Q: What does v2-sregTM give for W$_{Ge}$ in Hf$_2$Ge (I4/mcm) (1 in every 8 substituted)?
A: The density of states within about 0.4 eV of the Fermi level is 0.665 states/eV per atom.

Q: What does r2SCAN give for Ge$_{C}$ in Ni$_6$In$_2$C (P4/mmm) (1 in every 4 substituted)?
A: The density of states within about 0.4 eV of the Fermi level is 0.674 states/eV per atom.